Calculated properties

## CoPtNi3 [R3m], (11-20) surface, 5.1 Å film
HSEsol results
remark: doubtful
WF: 4.5 eV

## ScZrRuAg [P4mm], (110) surface, 9.0 Å film
DFT-HSE06 results
WF: 3.9 eV

## Nb₃CrAl₂C₂ [P3m1], (112̄0) surface, 6.1 Å film
DFT-HSE06 results
remark: doubtful
WF: 3.6 eV

## VCoAs, (110) thin film, about 8 Å thick (on the ordered crystal's own axes), with Ru for the outermost Co
DFT-PBEsol results
WF: 4.6 eV

## YCo2Zn [R3m], (11-20) surface, 8.0 Å film
DFT (LDA) results
WF: 4.3 eV

## Zr6MoAg [C2/m], (100) surface, 4.7 Å film
r²SCAN+SOC results
WF: 3.8 eV

## In₆TeS₂Se₃, Cl_Se defect (site 1 of 3) in a sheet, 11.1% Cl
DFT-PBEsol results
remark: doubtful
WF: 3.9 eV

## MgScPd₄Sn₂ [R3̄m], (112̄0) surface, 11.4 Å film
DFT-r2SCAN results
WF: 4.2 eV

## Fe₂PtAu [P4/mmm], (110) surface, 5.7 Å film
DFT-PBEsol results
WF: 4.9 eV

## YIn6, (100) film, about 10 Å thick, with Sn for the outermost In
DFT-HSE06 results
WF: 4.3 eV

## NbMo2S2Se4 [Cm], sheet, 1 layer
DFT-r2SCAN results
WF: 5.7 eV

## Ti₃Ru [Immm], (010) surface, 8.9 Å film
r²SCAN+rVV10 results
WF: 4.6 eV

## Ni2Sn3, (0001) film, about 12 Å thick, with In for the outermost Sn
DFT (LDA) results
WF: 4.1 eV

## CaY₂Ru [P4/mmm], (110) surface, 9.6 Å film
r²SCAN+rVV10 results
WF: 3.2 eV

## CaPd₄Sn₂ [I4/mcm], (101) surface, 14.5 Å film
DFT (LDA) results
WF: 4.2 eV

## WMo₂Se₆, V_Mo⁰ defect (site 1 of 2) in a sheet, 27-atom cell
DFT-PBEsol results
remark: doubtful
WF: 5.0 eV